Computed values

| Compound | Space group | Case | Method | Remark | Gallium-69 contact hyperfine constant [MHz] | ⁶⁹Ga anisotropic hyperfine parameter b (A∥ = a + 2b) [MHz] |
|---|---|---|---|---|---|---|
| beta-Ga$_2$O$_3$ | C2/m | substitutional silver on the gallium site (Ag$_{\mathrm{Ga}}$), charge 0, spin 1, on the Ga site with 6 O at a mean 2.00 Å, about Cs symmetry, nucleus: Ga with 6 O at 1.93 to 2.06 Å, 3.08 Å from the atom with the most spin, mean of 2 alike | DD-PBE0 on HSE06 geometries | the isotropic part lacks core polarization | -20.1 | 0.29 |
| wurtzite GaN | - | substitutional calcium on the gallium site next to substitutional germanium on the gallium site (Ca$_{\mathrm{Ga}}$–Ge$_{\mathrm{Ga}}$), charge +1, spin 1/2, about C1 symmetry, nucleus: Ga with 4 N at 1.92 to 1.98 Å, 1.98 Å from the atom with the most spin | HSE06 | the isotropic part lacks core polarization | -82.1 | -2.06 |
| cubic GaP | - | substitutional cadmium on the gallium site next to a phosphorus vacancy (Cd$_{\mathrm{Ga}}$–V$_{\mathrm{P}}$), charge +1, spin 1/2, about Cs symmetry, nucleus: Ga with 4 P at 2.36 to 2.39 Å, 3.68 Å from the atom with the most spin, mean of 2 alike, the higher in isotropic coupling's size of 2 such | DD-PBE0 on HSE06 geometries | this charge is never the stable one; the isotropic part lacks core polarization | 26.7 | 1.90 |